{"compound": "an O vacancy with added 2 F near the interface of amorphous HfO2 on amorphous InGa3Zn2O8", "system": "0.7 Å into the amorphous InGa3Zn2O8 from interface 1", "method": "HSE06", "remark": "one site in one model; not checked against measurements", "Eb relative to 2 free F atoms (positive if bound), at fixed charge q = 0 [eV]": 8.96}
{"compound": "defect complex V_O + 2 F near the heterointerface of an amorphous HfO₂ film on amorphous InGaZn₄O₇", "system": "depth in a-InGaZn₄O₇ = 1.8 Å, relative to interface 1", "method": "HISS", "remark": "one site in one model; a lower structure may be missing; not checked against measurements", "Eb relative to 2 free F atoms (positive if bound), EF at the VBM of a-InGaZn₄O₇ [eV]": 2.12, "−ΔE for the capture of 2 free F atoms, EF at midgap of a-InGaZn₄O₇ [eV]": 5.51, "binding energy against dissociation into 2 free F atoms (positive = bound), at EF = EC of amorphous InGaZn₄O₇ [eV]": 8.91}
{"compound": "an O vacancy with added 2 F near the interface of amorphous Al2O3 on amorphous InGaZnO4", "system": "6.6 Å into the amorphous InGaZnO4 from interface 2", "method": "HSE06", "remark": "one site in one model; a lower structure may be missing; not checked against measurements", "Eb relative to 2 free F atoms (positive if bound), EF at the VBM of a-InGaZnO₄ [eV]": 3.84, "−ΔE for the capture of 2 free F atoms, EF at midgap of a-InGaZnO₄ [eV]": 6.46}
{"compound": "an O vacancy with added 2 F near the interface of amorphous Al2O3 on amorphous InGaZn4O7", "system": "0.1 Å into the amorphous Al2O3 from interface 1", "method": "r2SCAN", "remark": "one site in one model; not checked against measurements", "Eb relative to 2 free F atoms (positive if bound), at fixed charge q = 0 [eV]": 11.33}
{"compound": "defect complex V_O + 2 F near the heterointerface of an amorphous SiO₂ film on amorphous InGaZnO₄", "system": "depth in a-InGaZnO₄ = 3.3 Å, relative to interface 1", "method": "HSE06", "remark": "one site in one model; includes a wider rearrangement of the stack; not checked against measurements", "Eb relative to 2 free F atoms (positive if bound), at fixed charge q = 0 [eV]": 8.96}
{"compound": "regular Si-Si bond with added 2 F near the interface of SiO2 on Si(001)", "system": "depth in a-SiO₂ = 0.2 Å, relative to interface 2", "method": "HISS", "remark": "one site in one model; not checked against measurements", "Eb relative to 2 free F atoms (positive if bound), at fixed charge q = 0 [eV]": 9.00, "binding energy (positive if bound) relative to 2 free F atoms (Fermi level at the VBM of Si) [eV]": 9.00, "binding energy (positive if bound) relative to 2 free F atoms (Fermi level at mid-gap of Si) [eV]": 9.00, "binding energy (positive if bound) relative to 2 free F atoms (Fermi level at the CBM of Si) [eV]": 9.00}
{"compound": "O vacancy with added 2 F near the interface of amorphous HfO2 on monolayer WSe2", "system": "depth in a-HfO₂ = 2.0 Å, relative to interface 1", "method": "HISS", "remark": "one site in one model; the defect moves or rebonds away from this site; includes a wider rearrangement of the stack; a lower structure may be missing; not checked against measurements", "binding energy (positive if bound) relative to 2 free F atoms (Fermi level at the VBM of monolayer WSe2) [eV]": 9.16, "binding energy (positive if bound) relative to 2 free F atoms (Fermi level at mid-gap of monolayer WSe2) [eV]": 10.97, "binding energy (positive if bound) relative to 2 free F atoms (Fermi level at the CBM of monolayer WSe2) [eV]": 12.79}
{"compound": "N vacancy with added 2 F near the interface of Al2O3 on GaN(0001)", "system": "1.5 Å deep in GaN, interface 1, Ga-face (0001) GaN/Al₂O₃", "method": "r2SCAN", "remark": "one site in one model; the defect moves or rebonds away from this site; includes a wider rearrangement of the stack; not checked against measurements", "Eb relative to 2 free F atoms (positive if bound), at fixed charge q = +1 [eV]": 8.85, "binding energy (positive if bound) relative to 2 free F atoms (Fermi level at the VBM of GaN) [eV]": 7.11, "binding energy (positive if bound) relative to 2 free F atoms (Fermi level at mid-gap of GaN) [eV]": 8.85, "binding energy (positive if bound) relative to 2 free F atoms (Fermi level at the CBM of GaN) [eV]": 8.85}
{"compound": "an O vacancy with added 2 F near the interface of amorphous HfO2 on amorphous InGaZnO4", "system": "0.8 Å into the amorphous InGaZnO4 from interface 1", "method": "HISS", "remark": "one site in one model; includes a wider rearrangement of the stack; not checked against measurements", "Eb relative to 2 free F atoms (positive if bound), at fixed charge q = 0 [eV]": 10.68}
{"compound": "an O vacancy with added 2 F near the interface of amorphous Al2O3 on β-Ga2O3(-201)", "system": "1.1 Å into the amorphous Al2O3 from interface 1", "method": "r2SCAN", "remark": "one site in one model; not checked against measurements", "Eb relative to 2 free F atoms (positive if bound), at fixed charge q = 0 [eV]": 11.71, "binding energy (positive if bound) relative to 2 free F atoms (Fermi level at the CBM of β-Ga2O3) [eV]": 11.71}
{"compound": "defect complex V_O + 2 F near the heterointerface of an amorphous Al₂O₃ film on amorphous In₃GaZn₂O₈", "system": "depth in a-In₃GaZn₂O₈ = 0.4 Å, relative to interface 1", "method": "HSE06", "remark": "one site in one model; a lower structure may be missing; not checked against measurements", "Eb relative to 2 free F atoms (positive if bound), EF at the VBM of a-In₃GaZn₂O₈ [eV]": 3.72, "−ΔE for the capture of 2 free F atoms, EF at midgap of a-In₃GaZn₂O₈ [eV]": 5.98, "binding energy against dissociation into 2 free F atoms (positive = bound), at EF = EC of amorphous In₃GaZn₂O₈ [eV]": 8.25}
{"compound": "O vacancy with added 2 F near the interface of HfO2/SiO2 on Si0.75Ge0.25(001) strained to Si", "system": "interface 1: top Si₀.₇₅Ge₀.₂₅(001) face/a-SiO₂, site 0.1 Å into the SiO₂", "method": "HISS", "remark": "one site in one model; not checked against measurements", "Eb relative to 2 free F atoms (positive if bound), at fixed charge q = 0 [eV]": 9.62, "binding energy (positive if bound) relative to 2 free F atoms (Fermi level at the VBM of Si0.75Ge0.25) [eV]": 9.62, "binding energy (positive if bound) relative to 2 free F atoms (Fermi level at mid-gap of Si0.75Ge0.25) [eV]": 9.62, "binding energy (positive if bound) relative to 2 free F atoms (Fermi level at the CBM of Si0.75Ge0.25) [eV]": 9.62}